Relaxed structures from a DFT study of In on Hf's site near the interface of amorphous HfO2 on amorphous InGaZn4O7

They can include metastable forms and reference structures, such as a clean host or a free molecule. Learned potentials proposed many of the starting structures, and made any amorphous part.

A periodic cell (Ga11Hf39In12O157Zn44, net moment 1 μB), relaxed in r2SCAN:
263
Lattice="11 0 0 0 11 0 0 0 26.5684" pbc="T T T"
O 4.471 8.579 0.338
O 10.985 7.156 0.562
O 2.976 6.524 0.661
In 1.449 2.503 0.85
O 9.638 9.498 0.875
O 6.672 8.786 1.023
Zn 0.13 10.763 1.04
Zn 7.382 6.984 1.134
O 6.165 5.492 1.331
Zn 5.906 1.801 1.42
O 1.312 4.481 1.469
Zn 2.813 8.328 1.537
O 1.836 9.936 1.549
In 7.875 10.49 1.583
O 5.225 10.985 1.628
O 10.849 1.55 2.03
Zn 4.423 6.007 1.989
Zn 3.336 0.054 2.118
Zn 10.169 7.935 2.182
O 7.786 1.423 2.346
O 2.617 1.837 2.473
O 5.393 3.215 2.604
Zn 5.443 9.136 2.615
O 8.902 4.098 2.689
Zn 6.924 4.32 2.718
Ga 9.294 2.33 2.789
O 8.444 7.223 2.778
O 4.198 7.744 2.954
Zn 1.465 5.148 3.226
O 3.445 5.371 3.624
O 7.053 9.928 3.583
Zn 0.984 1.805 3.712
In 3.721 3.188 3.743
O 0.115 6.483 3.665
O 10.258 9.153 3.912
O 4.007 10.527 3.999
In 9.051 5.686 4.131
Zn 5.795 0.259 4.348
O 1.7 3.494 4.445
O 9.962 1.853 4.529
Zn 8.221 8.688 4.478
O 7.098 4.862 4.636
O 2.179 8.328 4.6
Ga 3.591 6.982 4.665
Zn 10.149 10.919 4.726
Ga 0.396 7.934 4.777
O 5.02 2.04 5.037
O 1.282 0.278 5.092
Ga 2.746 10.005 5.163
Zn 6.36 3.343 5.477
O 8.283 7.181 5.669
O 5.043 7.346 5.75
Zn 1.05 4.671 5.917
O 10.052 4.945 5.875
Zn 9.567 3.05 6.114
Zn 6.534 6.125 6.106
O 8.9 10.361 6.106
O 2.397 6.077 6.254
O 6.021 10.827 6.359
Ga 1.189 1.343 6.635
O 0.094 7.917 6.585
O 7.772 2.403 6.729
Zn 5.372 8.972 6.739
Zn 4.684 1.27 6.771
Ga 7.695 0.483 6.93
O 0.469 2.987 6.933
O 5.35 4.481 6.878
O 3.305 9.486 6.886
In 9.468 6.565 7.334
O 2.857 1.125 7.398
Zn 10.215 9.556 7.383
Zn 3.723 5.293 7.49
Zn 1.997 7.664 7.549
O 0.092 0.305 7.699
O 7.627 5.522 7.968
O 6.355 8.34 8.348
In 6.588 3.642 8.414
O 5.238 2.004 8.498
Ga 2.67 10.459 8.464
O 7.706 0.262 8.745
Zn 0.649 3.882 8.723
O 10.695 5.566 8.734
O 3.49 6.902 8.838
O 9.409 8.381 8.758
O 1.451 9.098 8.826
O 2.612 4.149 8.88
Zn 3.325 2.358 9.199
Ga 0.239 0.928 9.438
Zn 4.642 8.357 9.45
Zn 5.753 0.54 9.628
In 6.74 6.459 9.607
O 4.2 10.251 9.591
O 2.043 0.78 9.826
O 10.672 2.599 9.811
In 7.716 9.341 9.801
O 5.346 4.894 10.018
In 10.958 8.945 10.324
Zn 8.277 1.355 10.422
O 7.372 3.121 10.399
In 3.29 5.515 10.446
O 10.105 10.881 10.383
Ga 10.288 5.918 10.467
O 8.435 6.123 10.875
O 6.055 7.997 10.858
O 4.079 2.103 11.03
O 0.552 7.107 11.073
O 6.914 10.986 11.095
Zn 5.577 3.36 11.358
O 8.947 8.866 11.502
In 3.327 10.989 11.524
Zn 8.416 4.27 11.634
O 10.417 4.553 11.722
Zn 10.767 2.63 11.771
O 1.584 9.793 11.913
O 2.284 4.599 12.067
O 3.716 6.895 12.088
Zn 2.073 7.958 12.181
Zn 9.411 10.632 12.246
O 9.08 1.604 12.291
Zn 2.742 2.673 12.385
Zn 8.306 7.387 12.551
Ga 5.17 7.953 12.579
O 4.712 9.744 12.576
Zn 6.377 10.788 12.943
O 1.019 1.823 12.96
Zn 0.555 5.46 13.071
O 5.14 4.02 13.155
O 3.709 0.944 13.447
O 6.553 7.026 13.415
O 8.176 4.109 13.555
Zn 3.479 5.129 13.603
Zn 1.05 10.867 13.686
O 6.539 1.625 13.775
O 1.395 7.121 13.782
Ga 8.273 2.28 13.868
O 9.563 6.661 13.873
O 10.214 9.974 13.87
Zn 6.479 5.087 13.977
Zn 10.75 8.126 14.335
O 7.167 9.591 14.271
O 2.946 3.213 14.381
O 10.93 4.272 14.629
Zn 4.079 10.267 14.595
Hf 4.801 2.243 14.667
O 4.522 8.211 14.71
O 2.188 9.723 14.872
Hf 1.132 2.694 14.977
O 9.33 1.532 15.176
Hf 9.282 5.262 15.345
O 3.112 5.76 15.424
Hf 2.585 7.719 15.428
Hf 8.747 10.328 15.361
Hf 6.509 7.847 15.528
O 0.992 0.854 15.586
O 7.265 5.894 15.608
O 4.76 0.693 16.005
O 5.099 3.769 16.025
O 8.478 8.346 16.093
O 8.202 3.755 16.22
O 0.651 7.953 16.161
O 7.53 0.474 16.514
O 10.249 10.008 16.618
O 1.832 3.316 16.8
Hf 1.312 10.285 16.864
O 5.378 6.579 17.01
O 5.878 9.111 17.001
Hf 3.387 4.634 17.108
O 9.825 6.034 17.12
Hf 8.73 2.062 17.222
O 2.906 8.787 17.189
Hf 6.603 4.714 17.37
Hf 10.096 8.041 17.463
Hf 5.848 0.078 17.649
O 1.944 0.709 18.075
O 10.249 3.525 18.062
Hf 4.47 7.927 18.196
O 10.165 1.043 18.288
O 7.241 2.864 18.323
O 2.969 6.233 18.292
Hf 0.906 2.317 18.514
O 4.884 4.274 18.492
O 7.685 5.791 18.721
O 0.312 9.407 18.656
O 8.725 8.673 18.884
O 7.511 0.303 18.978
O 4.733 9.889 18.954
O 5.085 1.504 19.192
O 2.312 3.813 19.216
Hf 9.557 5.111 19.181
O 0.291 6.865 19.326
Hf 9.37 10.6 19.558
O 5.652 7.44 19.832
Hf 4.184 3.245 20.089
Hf 1.852 5.69 20.073
Hf 7.204 1.987 20.303
Hf 7.671 7.732 20.317
O 8.642 3.639 20.372
Hf 1.069 8.775 20.378
O 0.623 2.014 20.519
O 2.382 10.324 20.526
Hf 4.336 10.987 20.527
O 2.779 7.592 20.566
O 10.942 4.688 20.741
O 8.979 1.118 20.84
O 8.977 6.415 20.932
O 5.894 3.411 21.114
O 10.891 10.362 21.059
O 3.317 1.681 21.171
O 3.585 5.029 21.176
O 8.42 9.498 21.256
O 6.159 0.5 21.393
Hf 9.996 2.743 21.571
Hf 4.693 7.413 21.662
Hf 1.569 0.711 21.824
O 4.65 9.47 21.889
O 10.944 8.01 22.086
O 6.698 8.056 22.169
O 1.405 5.995 22.306
Hf 10.234 5.904 22.449
O 5.769 5.914 22.634
O 7.865 2.543 22.665
Hf 9.845 9.875 22.826
Hf 6.466 10.105 22.794
O 10.838 1.173 22.946
O 1.763 3.347 23
Hf 6.552 4.082 22.969
O 1.677 9.74 22.985
Hf 3 4.764 23.147
O 10.306 3.953 23.197
O 3.548 7.24 23.332
O 8.282 5.505 23.443
Hf 1.531 7.748 23.491
O 4.633 3.535 23.648
O 8.238 10.879 23.555
O 2.343 1.045 23.765
O 8.81 8.286 23.812
O 5.692 0.653 24.137
Hf 7.091 7.101 24.084
Hf 0.552 2.515 24.473
O 10.98 6.739 24.508
O 5.862 8.805 24.492
Hf 7.768 1.522 24.654
O 10.814 9.635 24.716
Hf 4.048 1.916 24.857
Zn 9.139 4.172 24.891
O 2.503 5.727 24.898
O 7.186 3.585 24.964
Hf 1.839 10.483 24.98
O 9.546 2.12 25.095
O 5.6 6.095 25.261
O 2.278 8.492 25.277
Hf 3.972 7.22 25.458
O 2.384 2.931 25.609
O 10.981 4.141 25.738
Hf 9.838 8.104 25.65
O 3.582 0.117 25.818
O 8.176 7.004 25.923
O 0.782 0.885 26.055
In 5.515 10.245 26.077
O 7.304 0.394 26.315
Zn 5.903 4.388 26.258
O 5.12 2.601 26.379
Hf 1.111 5.66 26.409

A periodic cell (Ga11Hf39In12O157Zn44, charge +1), relaxed in r2SCAN:
263
Lattice="11 0 0 0 11 0 0 0 26.5684" pbc="T T T"
O 4.864 8.538 0.339
O 0.005 7.196 0.597
O 2.988 6.6 0.654
In 1.437 2.529 0.85
O 9.531 9.5 0.922
Zn 0.026 10.793 1.004
Zn 7.36 6.853 1.126
O 6.162 8.472 1.081
O 6.094 5.41 1.337
Zn 5.867 1.821 1.446
O 1.823 9.952 1.354
O 1.344 4.511 1.457
O 5.33 10.947 1.547
Zn 2.677 8.308 1.618
In 7.717 10.467 1.592
Zn 3.381 0.069 1.88
O 10.82 1.563 2.021
Zn 4.387 5.982 2.02
Zn 10.102 7.946 2.202
O 7.743 1.414 2.352
O 2.619 1.795 2.435
O 5.373 3.169 2.682
O 8.87 4.09 2.696
Zn 6.895 4.285 2.74
O 8.38 7.21 2.735
Ga 9.258 2.318 2.793
O 4.053 7.717 2.941
Zn 5.31 9.128 2.873
Zn 1.41 5.143 3.231
O 3.403 5.343 3.638
O 7.004 9.891 3.569
Zn 0.967 1.77 3.678
O 0.076 6.491 3.664
In 3.665 3.165 3.753
O 10.225 9.155 3.923
O 4.016 10.494 3.9
In 8.998 5.704 4.126
Zn 5.774 0.327 4.339
O 1.644 3.472 4.416
O 9.931 1.841 4.528
O 7.06 4.863 4.643
O 2.136 8.346 4.604
Zn 8.213 8.772 4.598
Ga 3.511 6.945 4.7
Zn 10.146 10.925 4.732
Ga 0.359 7.935 4.787
O 1.292 0.289 5.073
O 4.956 2.036 5.069
Ga 2.755 10.02 5.119
Zn 6.307 3.347 5.483
O 8.251 7.187 5.668
O 5.021 7.373 5.682
Zn 1.009 4.664 5.901
O 10.017 4.949 5.861
Zn 9.536 3.055 6.102
Zn 6.49 6.135 6.101
O 8.865 10.33 6.085
O 2.373 6.073 6.239
O 6.014 10.826 6.319
Ga 1.172 1.355 6.621
O 0.065 7.903 6.592
O 7.743 2.398 6.712
Zn 5.344 8.97 6.735
Zn 4.666 1.24 6.798
O 3.322 9.54 6.849
Ga 7.678 0.482 6.922
O 0.448 2.998 6.922
O 5.322 4.498 6.881
In 9.437 6.559 7.336
O 2.829 1.148 7.403
Zn 10.21 9.556 7.395
Zn 3.687 5.279 7.506
Zn 1.94 7.641 7.574
O 0.043 0.33 7.668
O 7.606 5.518 7.966
O 6.332 8.334 8.33
In 6.567 3.645 8.413
Ga 2.662 10.468 8.449
O 5.224 2.004 8.502
O 7.688 0.259 8.732
Zn 0.627 3.882 8.719
O 10.69 5.576 8.725
O 3.452 6.909 8.829
O 9.389 8.381 8.754
O 1.416 9.124 8.785
O 2.591 4.154 8.884
Zn 3.302 2.361 9.202
Ga 0.221 0.931 9.418
Zn 4.628 8.355 9.44
Zn 5.74 0.547 9.642
In 6.733 6.457 9.61
O 4.184 10.251 9.581
O 2.023 0.778 9.819
O 10.656 2.6 9.808
In 7.703 9.342 9.797
O 5.329 4.9 10.013
In 10.948 8.954 10.324
Zn 8.275 1.361 10.414
O 7.364 3.125 10.397
O 10.087 10.885 10.365
In 3.276 5.522 10.45
Ga 10.289 5.923 10.462
O 6.052 8.007 10.844
O 8.435 6.123 10.872
O 4.07 2.103 11.025
O 0.562 7.113 11.049
O 6.915 10.991 11.092
Zn 5.57 3.365 11.357
O 8.946 8.87 11.497
In 3.317 10.995 11.521
Zn 8.421 4.268 11.632
O 10.424 4.558 11.716
Zn 10.776 2.631 11.769
O 1.575 9.799 11.904
O 2.29 4.603 12.079
O 3.717 6.907 12.077
Zn 2.072 7.966 12.171
Zn 9.404 10.637 12.239
O 9.085 1.61 12.287
Zn 2.751 2.676 12.397
Zn 8.309 7.388 12.546
Ga 5.171 7.963 12.57
O 4.712 9.753 12.568
Zn 6.376 10.797 12.942
O 1.025 1.833 12.971
Zn 0.565 5.458 13.067
O 5.149 4.026 13.156
O 3.725 0.957 13.447
O 6.553 7.034 13.408
O 8.189 4.116 13.558
Zn 3.49 5.133 13.61
Zn 1.044 10.883 13.69
O 6.55 1.629 13.777
O 1.397 7.128 13.771
Ga 8.283 2.285 13.865
O 9.567 6.671 13.87
O 10.215 9.987 13.866
Zn 6.491 5.093 13.974
Zn 10.753 8.137 14.321
O 7.173 9.598 14.27
O 2.963 3.223 14.394
O 10.946 4.284 14.634
Zn 4.081 10.28 14.59
Hf 4.816 2.251 14.672
O 4.527 8.224 14.707
O 2.189 9.74 14.868
Hf 1.148 2.709 14.988
O 9.337 1.543 15.18
Hf 9.295 5.271 15.341
O 3.124 5.774 15.432
Hf 2.587 7.731 15.41
Hf 8.752 10.342 15.36
Hf 6.519 7.857 15.514
O 0.998 0.874 15.606
O 7.279 5.906 15.604
O 4.766 0.702 16.012
O 5.129 3.783 16.034
O 0.655 7.962 16.15
O 8.482 8.358 16.099
O 8.22 3.771 16.236
O 7.533 0.49 16.512
O 10.255 10.02 16.617
O 1.857 3.326 16.813
Hf 1.322 10.292 16.864
O 5.394 6.58 17.007
O 5.887 9.117 16.997
Hf 3.412 4.647 17.111
O 9.834 6.04 17.124
Hf 8.745 2.067 17.225
O 2.911 8.785 17.18
Hf 6.621 4.733 17.371
Hf 10.103 8.052 17.449
Hf 5.855 0.086 17.649
O 1.968 0.699 18.093
O 10.275 3.527 18.075
Hf 4.484 7.94 18.177
O 10.185 1.045 18.29
O 7.268 2.893 18.335
O 2.988 6.236 18.313
Hf 0.934 2.312 18.517
O 4.91 4.283 18.501
O 0.336 9.403 18.647
O 7.71 5.846 18.753
O 8.756 8.68 18.902
O 7.533 0.32 18.968
O 4.744 9.891 18.959
O 5.104 1.504 19.198
O 2.339 3.806 19.231
Hf 9.597 5.115 19.183
O 0.314 6.856 19.336
Hf 9.385 10.613 19.562
O 5.642 7.411 19.814
Hf 4.208 3.235 20.086
Hf 1.879 5.688 20.074
Hf 7.681 7.655 20.248
Hf 7.23 2 20.296
O 8.665 3.658 20.387
Hf 1.08 8.771 20.372
O 0.649 2.005 20.527
O 2.774 7.581 20.62
O 2.412 10.305 20.594
Hf 4.37 10.975 20.551
O 10.974 4.687 20.748
O 9.002 1.135 20.833
O 9.017 6.408 20.94
O 5.911 3.4 21.13
O 10.898 10.35 21.056
O 3.352 1.673 21.189
O 3.609 5.028 21.192
O 8.4 9.517 21.288
O 6.201 0.498 21.382
Hf 10.023 2.748 21.57
Hf 4.723 7.378 21.654
Hf 1.6 0.726 21.845
O 4.736 9.432 21.87
O 6.758 7.975 22.113
O 10.986 7.99 22.093
O 1.424 5.975 22.349
Hf 10.26 5.907 22.454
O 5.804 5.895 22.649
Hf 6.654 10.018 22.645
O 7.907 2.542 22.676
Hf 9.946 9.866 22.863
O 10.865 1.169 22.964
O 1.794 3.291 22.983
Hf 6.573 4.069 22.977
O 1.567 9.755 23.046
Hf 2.999 4.739 23.142
O 10.345 3.952 23.203
O 3.594 7.208 23.352
O 8.329 5.501 23.473
Hf 1.584 7.745 23.496
O 8.312 10.876 23.54
O 4.648 3.557 23.669
O 2.398 0.997 23.799
O 8.883 8.265 23.807
O 5.708 0.738 24.146
Hf 7.133 7.103 24.073
O 6.012 8.867 24.409
Hf 0.548 2.528 24.482
Hf 7.795 1.502 24.623
O 0.058 6.785 24.566
Hf 4.047 1.95 24.848
O 10.813 9.682 24.832
Zn 9.141 4.164 24.892
O 2.549 5.703 24.926
O 7.187 3.567 24.968
O 9.554 2.14 25.11
Hf 1.838 10.494 25.052
O 5.65 6.108 25.262
O 2.436 8.537 25.265
Hf 3.993 7.158 25.467
O 2.374 2.955 25.599
O 10.977 4.174 25.744
Hf 9.844 8.129 25.692
O 3.58 0.16 25.921
In 5.528 10.354 25.884
O 8.154 7.073 25.954
O 0.77 0.93 26.069
Zn 5.902 4.362 26.24
O 7.389 0.272 26.257
O 5.097 2.598 26.41
Hf 1.105 5.687 26.401

A periodic cell (Ga11Hf39In12O157Zn44, net moment 1 μB), relaxed in r2SCAN:
263
Lattice="11 0 0 0 11 0 0 0 26.5684" pbc="T T T"
O 3.001 6.741 0.605
O 10.919 7.091 0.608
In 1.683 2.542 0.749
O 6.494 8.917 0.996
O 9.622 9.517 0.951
Zn 10.93 10.953 0.955
Zn 7.308 7.151 1.149
O 1.722 10.007 1.175
O 1.509 4.54 1.312
O 5.124 0.095 1.397
Zn 5.926 1.905 1.384
O 6.145 5.599 1.405
Zn 2.578 8.393 1.588
In 7.85 10.486 1.6
Zn 3.252 0.184 1.905
Zn 4.386 6.132 1.938
O 10.862 1.686 1.956
Zn 10.116 7.962 2.192
O 7.775 1.453 2.324
O 2.596 1.918 2.544
Zn 5.344 9.294 2.603
Ga 9.28 2.397 2.718
O 8.889 4.17 2.678
Zn 6.913 4.398 2.728
O 5.473 3.175 2.761
O 8.376 7.315 2.819
O 4.068 7.896 2.818
Zn 1.422 5.2 3.097
O 3.428 5.476 3.563
O 0.1 6.541 3.632
O 6.952 10.011 3.591
Zn 0.935 1.922 3.68
In 3.702 3.284 3.748
O 3.961 10.59 3.832
O 10.229 9.211 3.923
In 9.014 5.754 4.13
Zn 5.722 0.364 4.371
O 1.649 3.636 4.378
O 9.947 1.912 4.477
O 2.14 8.412 4.539
Zn 8.152 8.749 4.471
Ga 3.537 7.055 4.628
O 7.09 4.902 4.659
Zn 10.121 10.985 4.702
Ga 0.362 7.987 4.77
O 1.281 0.358 5.061
O 4.914 2.091 5.1
Ga 2.744 10.094 5.087
Zn 6.305 3.378 5.449
O 5.035 7.437 5.63
O 8.243 7.245 5.683
Zn 1.013 4.748 5.873
O 10.024 5.003 5.86
Zn 9.538 3.101 6.069
Zn 6.492 6.18 6.088
O 8.873 10.419 6.085
O 2.389 6.144 6.227
O 5.99 10.879 6.352
Ga 1.165 1.38 6.627
O 0.072 7.948 6.576
O 7.745 2.443 6.708
Zn 5.351 9.012 6.721
Zn 4.649 1.296 6.821
O 3.313 9.589 6.812
Ga 7.668 0.528 6.926
O 0.449 3.033 6.888
O 5.332 4.548 6.873
In 9.437 6.6 7.333
O 2.817 1.185 7.43
Zn 10.176 9.594 7.356
Zn 3.687 5.316 7.487
Zn 1.954 7.669 7.555
O 0.076 0.332 7.69
O 7.621 5.539 7.977
O 6.332 8.355 8.32
In 6.58 3.669 8.399
Ga 2.668 10.488 8.444
O 5.227 2.042 8.522
O 7.686 0.284 8.739
Zn 0.629 3.898 8.692
O 10.688 5.592 8.716
O 9.395 8.417 8.742
O 3.472 6.918 8.829
O 1.458 9.12 8.799
O 2.596 4.172 8.877
Zn 3.297 2.379 9.224
Ga 0.238 0.937 9.436
Zn 4.635 8.369 9.435
Zn 5.745 0.569 9.644
In 6.739 6.466 9.615
O 4.197 10.266 9.571
O 2.037 0.778 9.843
O 10.685 2.612 9.808
In 7.701 9.359 9.795
O 5.343 4.903 10.026
In 10.957 8.959 10.304
Zn 8.277 1.356 10.439
O 7.372 3.123 10.396
In 3.289 5.527 10.449
O 10.101 10.894 10.384
Ga 10.297 5.918 10.461
O 6.061 8.014 10.841
O 8.444 6.119 10.873
O 4.079 2.096 11.04
O 0.561 7.119 11.038
O 6.91 10.994 11.101
Zn 5.579 3.362 11.357
O 8.951 8.874 11.492
In 3.333 10.98 11.529
Zn 8.43 4.259 11.627
O 10.432 4.548 11.711
Zn 10.778 2.619 11.776
O 1.586 9.787 11.907
O 2.303 4.592 12.076
O 3.726 6.91 12.069
Zn 2.069 7.95 12.169
O 9.093 1.591 12.311
Zn 9.43 10.62 12.267
Zn 2.748 2.658 12.398
Zn 8.33 7.388 12.54
Ga 5.183 7.951 12.577
O 4.733 9.743 12.573
O 1.029 1.798 12.966
Zn 6.401 10.778 12.962
Zn 0.574 5.426 13.071
O 5.149 4.003 13.167
O 6.578 7.028 13.4
O 3.734 0.926 13.466
O 8.184 4.082 13.547
Zn 3.48 5.087 13.634
Zn 1.057 10.844 13.694
O 6.555 1.609 13.808
O 1.414 7.089 13.765
Ga 8.291 2.253 13.902
Zn 6.487 5.089 13.95
O 9.578 6.632 13.851
O 10.228 9.944 13.894
Zn 10.761 8.086 14.349
O 7.201 9.592 14.3
O 2.955 3.186 14.383
O 10.943 4.228 14.612
Zn 4.096 10.252 14.6
Hf 4.816 2.227 14.692
O 4.556 8.196 14.702
O 2.205 9.694 14.857
Hf 1.144 2.657 14.994
O 9.351 1.503 15.21
Hf 9.271 5.207 15.294
Hf 2.618 7.685 15.398
Hf 8.791 10.289 15.418
O 3.126 5.728 15.457
Hf 6.551 7.838 15.533
O 1.01 0.817 15.611
O 7.264 5.867 15.588
O 4.787 0.677 16.036
O 5.106 3.748 16.064
O 0.686 7.897 16.15
O 8.508 8.304 16.107
O 8.189 3.708 16.214
O 7.566 0.435 16.573
O 10.296 9.938 16.677
O 1.869 3.261 16.804
Hf 1.351 10.218 16.862
O 5.415 6.575 17.014
O 5.921 9.099 17.032
O 9.794 5.963 17.057
O 2.954 8.751 17.149
Hf 3.393 4.616 17.164
Hf 8.75 2.045 17.271
Hf 6.616 4.704 17.368
Hf 10.173 7.94 17.502
Hf 5.864 0.073 17.685
O 1.998 0.619 18.097
O 10.286 3.451 18.055
Hf 4.504 7.926 18.186
O 10.197 0.979 18.312
O 2.993 6.235 18.35
O 7.304 2.922 18.385
Hf 0.957 2.226 18.513
O 4.917 4.288 18.517
O 7.716 5.851 18.735
O 0.484 9.248 18.668
O 8.799 8.659 18.897
O 7.529 0.359 19.038
O 4.734 9.892 18.986
Hf 9.628 5.073 19.143
O 5.112 1.51 19.23
O 2.358 3.794 19.177
O 0.193 6.627 19.155
Hf 9.358 10.601 19.617
O 5.588 7.351 19.844
Hf 4.199 3.245 20.116
Hf 1.827 5.652 20.08
Hf 7.671 7.574 20.182
Hf 7.258 2.051 20.396
O 8.725 3.634 20.444
O 0.741 1.902 20.502
Hf 1.149 8.896 20.47
Hf 4.427 0.014 20.597
O 0.015 4.603 20.702
O 2.7 7.525 20.704
O 2.474 10.358 20.78
O 9.029 1.155 20.898
O 9.011 6.355 20.896
O 5.921 3.534 21.096
O 10.879 10.37 21.081
O 8.381 9.498 21.24
O 3.428 1.706 21.277
O 3.471 4.876 21.302
O 6.216 0.548 21.479
Hf 10.183 2.734 21.517
Hf 4.702 7.388 21.72
O 4.876 9.413 21.798
O 10.977 7.94 22.004
Hf 1.694 0.785 22.076
O 6.812 7.832 22.071
O 1.353 5.832 22.366
Hf 10.162 5.887 22.475
Hf 6.805 9.909 22.523
O 7.691 2.543 22.714
O 1.557 2.939 22.818
O 5.597 5.966 22.893
O 10.828 1.118 23.036
Hf 6.458 4.132 22.997
Hf 10.024 9.951 22.969
O 10.227 3.934 23.189
Hf 2.732 4.457 23.205
O 1.379 9.747 23.151
O 8.224 5.534 23.436
Hf 1.495 7.662 23.432
O 3.525 7.678 23.373
O 8.29 10.94 23.53
O 4.536 3.54 23.648
O 8.902 8.336 23.801
O 2.687 0.727 23.956
Hf 7.119 7.159 24.164
O 6.213 8.982 24.321
O 10.858 6.676 24.429
O 5.606 0.872 24.473
Hf 0.315 2.561 24.549
Hf 7.684 1.54 24.593
O 2.501 5.835 24.742
Zn 9.01 4.281 24.949
Hf 4.055 2.034 24.985
O 7.073 3.695 24.998
O 10.69 9.871 24.959
O 9.407 2.233 25.199
O 2.234 3.231 25.268
Hf 1.914 10.349 25.307
Hf 3.825 7.424 25.389
O 1.698 8.226 25.365
O 5.561 6.452 25.463
O 10.842 4.279 25.734
Hf 9.916 8.142 25.66
O 3.803 9.405 25.806
O 0.73 1.036 25.995
O 8.196 7.116 25.969
In 5.711 10.233 25.972
O 7.414 0.441 26.328
Zn 5.849 4.621 26.271
Hf 1.093 5.742 26.289
O 3.078 0.918 26.512
O 4.965 2.919 26.546
